First-principles data

HSE06 predicts that an N dangling bond (backed by three Si) with added H near the interface of Si3N4 on Si(111) (5.1 Å into the amorphous Si3N4 from interface 1) (remark: one site in one model; a lower structure may be missing; not checked against measurements) has an energy change on passivation, with atoms exchanged with H₂ molecules and the Fermi level at the centre of the silicon band gap (negative if energy is released) of -0.63 eV. HISS gives an O vacancy with added H near the interface of amorphous HfO2 on amorphous In3GaZn2O8 (0.0 Å into the amorphous HfO2 from interface 2) (remark: one site in one model; includes a wider rearrangement of the stack; a lower structure may be missing; the passivant doesn't stay bonded at the defect; not checked against measurements) a ΔE_pass relative to H₂ molecules, E_F at mid-gap of a-In₃GaZn₂O₈ (negative = exothermic) of -2.04 eV. HISS gives a C dangling bond with three Si neighbors and an added H atom near the polar 4H-SiC/SiO₂ interface in model 2 (1.0 Å into the 4H-SiC from interface 2, the C face, (000-1), of 4H-SiC against SiO2) (remark: one site in one model; a lower structure may be missing; the same calculation in HSE06 missed its lab check) an energy change on passivation with the atomic chemical potential set by H₂ molecules and the Fermi level at the center of the 4H-SiC bandgap (negative if energy is released) of -2.14 eV. r2SCAN gives H-decorated O vacancy near the interface of amorphous HfO₂ on amorphous In₂O₃ (0.0 Å into the amorphous HfO2 from interface 1) (remark: one site in one model; a lower structure may be missing; the passivant doesn't stay bonded at the defect; includes a wider rearrangement of the stack; its depth differs with its charge; not checked against measurements) a ΔE_pass relative to H₂ molecules, E_F at mid-gap of a-In₂O₃ (negative = exothermic) of -1.90 eV. r2SCAN predicts that an O vacancy with added 2 H near the interface of amorphous Al2O3 on amorphous InGa3Zn2O8 (0.8 Å into the amorphous InGa3Zn2O8 from interface 2) (remark: one site in one model; a lower structure may be missing; the passivant doesn't stay bonded at the defect; not checked against measurements) has a ΔE_pass relative to H₂ molecules, E_F at mid-gap of a-InGa₃Zn₂O₈ (negative = exothermic) of -2.80 eV. HISS predicts that an O vacancy with added 2 H near the interface of amorphous Al2O3 on β-Ga2O3(-201) (1.1 Å into the amorphous Al2O3 from interface 1) (remark: one site in one model; a lower structure may be missing; includes a wider rearrangement of the stack; not checked against measurements) has a passivation reaction energy (negative if exothermic) exchanging atoms with H2 molecules (Fermi level at mid-gap of β-Ga2O3) of -0.86 eV. HSE06 gives a Si dangling bond (backed by three Si) with added H near the interface of HfO2/SiO2 on Si(001) (model 2) (0.8 Å into the Si from interface 1, the upper (001) face of Si against SiO2) (remark: one site in one model; a lower structure may be missing; this method missed its lab check) an energy change on passivation, with atoms exchanged with H₂ molecules and the Fermi level at the centre of the silicon band gap (negative if energy is released) of -1.18 eV. HSE06 gives an O vacancy with added 2 H near the interface of amorphous Al2O3 on bixbyite In2O3(001) (1.2 Å into the amorphous Al2O3 from interface 1) (remark: one site in one model; a lower structure may be missing; the passivant doesn't stay bonded at the defect; includes a wider rearrangement of the stack; its depth differs with its charge; not checked against measurements) a passivation energy (negative if exothermic) referenced to molecular H₂, for E_F at mid-gap in bixbyite In₂O₃ of -3.15 eV. HSE06 gives V_O with added H near the a-SiO₂/a-InGaZnO₄ interface (model 2) (1.3 Å into the amorphous InGaZnO4 from interface 2) (remark: one site in one model; a lower structure may be missing; the passivant doesn't stay bonded at the defect; its depth differs with its charge; not checked against measurements) a ΔE_pass relative to H₂ molecules, E_F at mid-gap of a-InGaZnO₄ (negative = exothermic) of -2.47 eV. r²SCAN+rVV10 gives Cl on S's site with added H near the interface of amorphous HfO2 on monolayer MoS2 (1.3 Å into the monolayer MoS2 from interface 1) (remark: one site in one model; not checked against measurements) a passivation reaction energy (negative if exothermic) exchanging atoms with H2 molecules (Fermi level at mid-gap of monolayer MoS2) of -1.16 eV. r2SCAN gives substitutional magnesium (Mg_Ga) with additional hydrogen near the a-HfO₂/a-InGa₃Zn₂O₈ heterointerface (2.9 Å into the amorphous InGa3Zn2O8 from interface 1) (remark: one site in one model; not checked against measurements) a ΔE_pass relative to H₂ molecules, E_F at mid-gap of a-InGa₃Zn₂O₈ (negative = exothermic) of -2.21 eV. HSE06 predicts that an N dangling bond (backed by two Si) with added H near the interface of SiO2 on Si3N4 (model 2) (1.2 Å into the amorphous Si3N4 from interface 2) (remark: one site in one model; a lower structure may be missing; not checked against measurements) has a ΔE_pass relative to H₂ molecules, E_F at mid-gap of a-Si₃N₄ (negative = exothermic) of -2.11 eV. HSE06 predicts that a regular Si-Si bond with added H near the interface of Si4O5N2 on Si(001) (1.0 Å into the Si from interface 1) (remark: one site in one model; the passivant doesn't stay bonded at the defect; not checked against measurements) has an energy change on passivation, with atoms exchanged with H₂ molecules and the Fermi level at the centre of the silicon band gap (negative if energy is released) of 0.30 eV. HISS gives O vacancy with 2 added H atoms near the amorphous Al₂O₃/amorphous InGaZn₄O₇ interface (0.4 Å into the amorphous Al2O3 from interface 2) (remark: one site in one model; a nearby site is lower; a lower state of another sort isn't counted; includes a wider rearrangement of the stack; an unsure charge correction; a lower structure may be missing; the passivant doesn't stay bonded at the defect; not checked against measurements) a ΔE_pass relative to H₂ molecules, E_F at mid-gap of a-InGaZn₄O₇ (negative = exothermic) of -3.25 eV. HISS gives a Si dangling bond (backed by two O and one Ge) with added H near the interface of SiO2 on Ge(001) (1.1 Å into the amorphous SiO2 from interface 2) (remark: one site in one model; a lower structure may be missing; the same calculation in HSE06 missed its lab check) an energy change on passivation, with atoms exchanged with H₂ molecules and the Fermi level at the centre of the germanium band gap (negative if energy is released) of -0.73 eV. HISS gives substitutional hafnium (Hf_Ga) with additional hydrogen near the a-Al₂O₃/a-InGaZnO₄ heterointerface (3.8 Å into the amorphous InGaZnO4 from interface 1) (remark: one site in one model; includes a wider rearrangement of the stack; not checked against measurements) a ΔE_pass relative to H₂ molecules, E_F at mid-gap of a-InGaZnO₄ (negative = exothermic) of -2.37 eV. HISS predicts that a Ga dangling bond (backed by two Sb and one O) with added H near the interface of Al2O3 on Ga-terminated GaSb(001) (0.0 Å into the GaSb from interface 1, the upper cation-terminated (001) face of GaSb against Al2O3) (remark: one site in one model; a lower structure may be missing; not checked against measurements) has an energy change upon passivation, with atoms supplied by or released as H₂ molecules and the Fermi energy at the center of the GaSb bandgap (negative when exothermic) of -0.56 eV. HSE06+D3(BJ) gives an O DB (two Hf backbonds) + H near the a-HfO₂/ML-WSe₂ interface (1.4 Å into the amorphous HfO2 from interface 2) (remark: one site in one model; a lower structure may be missing; not checked against measurements) a passivation reaction energy (negative if exothermic) exchanging atoms with H2 molecules (Fermi level at mid-gap of monolayer WSe2) of -0.65 eV. HISS gives a Si vacancy with added 4 H near the interface of SiO2 on Si(001) (model 3) (3.4 Å into the Si from interface 1) (remark: one site in one model; a nearby site is lower; a lower state of another sort isn't counted; includes a wider rearrangement of the stack; not checked against measurements) an energy change on passivation, with atoms exchanged with H₂ molecules and the Fermi level at the centre of the silicon band gap (negative if energy is released) of -3.38 eV. HISS gives an O vacancy near the Al₂O₃-on-Si(001) interface after H addition to the defect (0.2 Å into the amorphous Al2O3 from interface 1, the upper (001) face of Si against Al2O3) (remark: one site in one model; not checked against measurements) an energy change on passivation, with atoms exchanged with H₂ molecules and the Fermi level at the centre of the silicon band gap (negative if energy is released) of 0.28 eV. r2SCAN predicts that H-decorated O vacancy near the interface of amorphous HfO₂ on amorphous InGaZn₄O₇ (1.0 Å into the amorphous HfO2 from interface 1) (remark: one site in one model; the defect moves or rebonds away from this site; a lower structure may be missing; the passivant doesn't stay bonded at the defect; includes a wider rearrangement of the stack; its depth differs with its charge; not checked against measurements) has a ΔE_pass relative to H₂ molecules, E_F at mid-gap of a-InGaZn₄O₇ (negative = exothermic) of -1.23 eV. r2SCAN gives a Ge dangling bond (backed by two Si and one Ge) with added H near the interface of SiO2 on relaxed Si0.25Ge0.75(001) (1.4 Å into the Si0.25Ge0.75 from interface 1) (remark: one site in one model; a lower structure may be missing; the same calculation in HSE06 missed its lab check) an energy change upon passivation, with atoms supplied by or released as H₂ molecules and the Fermi energy at the center of the Si₀.₂₅Ge₀.₇₅ bandgap (negative when exothermic) of -0.77 eV. HISS predicts that an N dangling bond (backed by three Ga) with added H near the interface of SiO2 on the polar faces of Al0.25Ga0.75N (1.1 Å into the Al0.25Ga0.75N from interface 2, the N face, (000-1), of Al0.25Ga0.75N against SiO2) (remark: one site in one model; a lower structure may be missing; not checked against measurements) has an energy change upon passivation, with atoms supplied by or released as H₂ molecules and the Fermi energy at the center of the Al₀.₂₅Ga₀.₇₅N bandgap (negative when exothermic) of -2.73 eV. HSE06 predicts that a Si dangling bond (backed by one Ge, one O and one Si) with added H near the interface of HfO2/SiO2 on Si0.5Ge0.5(001) strained to Si (0.4 Å into the Si0.5Ge0.5 from interface 4, the lower (001) face of Si0.5Ge0.5 against SiO2) (remark: one site in one model; a lower structure may be missing; this method missed its lab check) has an energy change upon passivation, with atoms supplied by or released as H₂ molecules and the Fermi energy at the center of the Si₀.₅Ge₀.₅ bandgap (negative when exothermic) of -1.37 eV. r2SCAN predicts that a Ga dangling bond (backed by two As and one O) with added H near the interface of Al2O3 on cation-terminated In0.5Ga0.5As(001) (0.3 Å into the In0.5Ga0.5As from interface 2, the lower cation-terminated (001) face of In0.5Ga0.5As against Al2O3) (remark: one site in one model; a lower structure may be missing; not checked against measurements) has an energy change upon passivation, with atoms supplied by or released as H₂ molecules and the Fermi energy at the center of the In₀.₅Ga₀.₅As bandgap (negative when exothermic) of 0.08 eV. HISS predicts that Al on In's site with added H near the interface of amorphous Al2O3 on amorphous In3GaZn2O8 (2.3 Å into the amorphous In3GaZn2O8 from interface 1) (remark: one site in one model; not checked against measurements) has a ΔE_pass relative to H₂ molecules, E_F at mid-gap of a-In₃GaZn₂O₈ (negative = exothermic) of -2.81 eV. HSE06 gives an O vacancy with added 2 H near the interface of amorphous HfO2 on amorphous InGaZnO4 (2.4 Å into the amorphous InGaZnO4 from interface 1) (remark: one site in one model; includes a wider rearrangement of the stack; a lower structure may be missing; the passivant doesn't stay bonded at the defect; not checked against measurements) a ΔE_pass relative to H₂ molecules, E_F at mid-gap of a-InGaZnO₄ (negative = exothermic) of -3.88 eV. HSE06+D3(BJ) gives an O DB (two Al backbonds) + H near the a-Al₂O₃/ML-WSe₂ interface (1.5 Å into the amorphous Al2O3 from interface 1) (remark: one site in one model; a lower structure may be missing; not checked against measurements) a passivation reaction energy (negative if exothermic) exchanging atoms with H2 molecules (Fermi level at mid-gap of monolayer WSe2) of -0.57 eV. HSE06 predicts that an extra H atom at the dangling bond of a Si atom bound to three C atoms in the vicinity of the Al₂O₃/4H-SiC(0001) interface (0.9 Å into the 4H-SiC from interface 1, the Si face, (0001), of 4H-SiC against Al2O3) (remark: one site in one model; a lower structure may be missing; this method missed its lab check) has an energy change on passivation with the atomic chemical potential set by H₂ molecules and the Fermi level at the center of the 4H-SiC bandgap (negative if energy is released) of -1.39 eV.